{"formula": "low-density amorphous InGaZnO4 (4.75 g/cm³)", "case": "In atom (bonded to 5 O at 1.99 to 2.41 Å), non-defective cell, melt-quench realization 2", "xc": "LAK on r2SCAN geometries", "remark": "such values missed their lab check, which had only other elements; a learned potential made the glass", "QCC C_Q for In-115 [MHz]": -320}